[PET-OMat-S (machine-learned potential)] Rh2 V1 (Pnma, orthorhombic): energy of formation = -0.4 eV per atom
[OFR2] TiTaW (P3m1) (remark: doubtful: it includes the strain energy of another functional's geometry): energy of formation = 0.0 eV per atom
[DFT (PBEsol)] Mg2PtPd3 (Cmmm): energy of formation = -0.6 eV per atom
[r²SCAN+SOC] Sr4 Te3 (R-3m, rhombohedral) (remark: doubtful: it includes the strain energy of another functional's geometry): energy of formation = -1.7 eV per atom